[r2SCAN+rVV10] α-cristobalite SiO2(101) with 4.9 single silanols per nm², etch step (*NH)2(*O)SiF + HF(g) + HF(g) → (*NH)2SiF2 + *OH + HF(g) (HF breaking the Si-O back bond, with a second HF as the proton's relay; NH in place of two of the site's O neighbours), 1.63 nm² cell (remark: the saddle covers only a later part of the step): zero-point contribution to the activation barrier measured from the adsorbed reactant = -0.01 eV, ΔZPE (separated reactants → TS) = 0.15 eV
[r2SCAN+rVV10] H-covered Ge(110) with one adatom bound to each topmost Ge, etch step (*Ge)(*GeH)GeBr2 → the surface without it + GeBr2(g) (GeBr2 leaving; once the site has reacted with 1 HBr), computational cell spanning 1.36 nm² in the surface plane: zero-point correction to the activation barrier = -0.06 eV, zero-point correction to the reaction energy to the separated products = -0.04 eV